First-principles data

We ran LAK on r2SCAN geometries on an In atom (bonded to 5 O at 2.05 to 2.28 Å) in reduced-density amorphous InGaZnO₄ (ρ = 5.24 g cm⁻³) (melt-quench model no. 3, without defects) (remark: such values missed their lab check, which had only other elements; a learned potential made the glass) and found that its ¹¹⁵In quadrupolar coupling constant C_Q is 203 MHz.